Calculated properties

bare germanium (001) wafer surface, 2×1 reconstructed, reaction Si2H6(g) → Si2H5* + H* (dissociative adsorption; Si2H5 goes to the P atom and H to the Ge atom) at the two atoms of one dimer (bare Ge and bare P), in-plane supercell area 2.56 nm² | r2SCAN+rVV10 | Si-P distance at the transition state (a bond that the reaction forms): 2.67 Å | H-Ge distance at the transition state (a bond that the reaction forms): 1.71 Å | Si-H distance at the transition state (a bond that the reaction breaks): 1.70 Å | lower bound on the transition state's imaginary frequency: 170 cm-1